DFT results

crystal  space group  system  functional  computed band gap [eV]
Ti2TaBi  P4/mmm  (110) surface, 4.9 Å film  r²SCAN  0.00
La-Y-In-Ga compound LaYInGa  P4mm, no. 99  -  BLYP  0.00
CaYZn4  Immm  (100) surface, 8.8 Å film  GGA-PBEsol  0.00
Fr8Hg2As3P  Pm, no. 6  -  HSE  0.73
barium lanthanum germanide BaLaGe2  Cmcm, no. 63  -  HSE  0.00
yttrium scandium tin oxide Y2Sc4Sn3O2  I4/mmm, no. 139  -  HSE  0.00
Nb-V-Mo compound NbVMo3  Cmcm, no. 63  (001) surface, 4.4 Å film  HSE  0.00
radium silver tin sulfide RaAg2SnS4  I222, no. 23  (010) surface, 14.5 Å film  HSE12s  2.19